| crystal | space group | theory | result |
|---|---|---|---|
| TlMnVF₆ | #5 | r2SCAN+U | occupation n_6s per Tl atom 1.9; occupied Tl 6s band center relative to the valence band maximum -3.18 eV; occupation n_6p per Tl atom 0.3; occupied Tl 6p band center relative to the valence band maximum -5.03 eV; occupation n_3d per Mn atom 5.1; occupied Mn 3d band center relative to the valence band maximum -2.34 eV |
| Cu3Ti-type Cu₃Sn | - | r²SCAN | occupation n_3d per Cu atom 9.8; centre of gravity of the occupied Cu 3d states with respect to the Fermi energy -3.35 eV; occupation n_5s per Sn atom 1.5; centre of gravity of the occupied Sn 5s states with respect to the Fermi energy -8.11 eV; occupation n_5p per Sn atom 3.4; centre of gravity of the occupied Sn 5p states with respect to the Fermi energy -4.02 eV |
| Mg54Ag17 | Immm | r²SCAN | occupation n_4d per Ag atom 9.9; centre of gravity of the occupied Ag 4d states with respect to the Fermi energy -5.50 eV |
| RbK₂TiCl₆ | #1 | r2SCAN+U+rVV10 | occupation n_3p per Cl atom 5.6; occupied Cl 3p band center relative to the valence band maximum -2.82 eV |
| Ag₈Ge | #139 | r²SCAN | occupation n_4d per Ag atom 9.9; centre of gravity of the occupied Ag 4d states with respect to the Fermi energy -4.83 eV; occupation n_4s per Ge atom 1.8; centre of gravity of the occupied Ge 4s states with respect to the Fermi energy -8.26 eV; occupation n_4p per Ge atom 3.2; centre of gravity of the occupied Ge 4p states with respect to the Fermi energy -3.30 eV |
| TiAgZn₆ | #38 | r²SCAN | occupation n_3d per Ti atom 3.4; centre of gravity of the occupied Ti 3d states with respect to the Fermi energy -1.39 eV; occupation n_4d per Ag atom 9.9; centre of gravity of the occupied Ag 4d states with respect to the Fermi energy -5.41 eV; occupation n_3d per Zn atom 10; centre of gravity of the occupied Zn 3d states with respect to the Fermi energy -7.73 eV |
| Ba₂Pd₆GaSb | #166 | r²SCAN | occupation n_4p per Ga atom 2.2; centre of gravity of the occupied Ga 4p states with respect to the Fermi energy -2.45 eV; occupation n_5s per Sb atom 1.5; centre of gravity of the occupied Sb 5s states with respect to the Fermi energy -10.12 eV; occupation n_5p per Sb atom 3.8; centre of gravity of the occupied Sb 5p states with respect to the Fermi energy -3.14 eV |
| NiPdGa | #8 | r²SCAN | occupation n_3d per Ni atom 8.9; centre of gravity of the occupied Ni 3d states with respect to the Fermi energy -1.58 eV; occupation n_4d per Pd atom 9.3; centre of gravity of the occupied Pd 4d states with respect to the Fermi energy -3.70 eV; occupation n_4s per Ga atom 1.2; centre of gravity of the occupied Ga 4s states with respect to the Fermi energy -7.29 eV |